compound & case & functional & remark & ¹⁷O quadrupole coupling constant (C_Q) [MHz] & asymmetry parameter of the nuclear quadrupole interaction \\
\hline
InGaZnO$_{4}$ in the amorphous state & O atom (bonded to 1 Ga and 2 Zn; to 1 Ga and 3 Zn without the defect; 2.96 Å from the defect) at an O vacancy (charge +2; the missing O was bonded to 2 In, 1 Ga and 1 Zn; nearest metals Zn at 2.5 Å, In at 2.5 Å, Ga at 2.7 Å, In at 2.8 Å and Zn at 3.1 Å) & r2SCAN & such values missed their lab check; a learned potential made the glass & 4.27 & 0.67 \\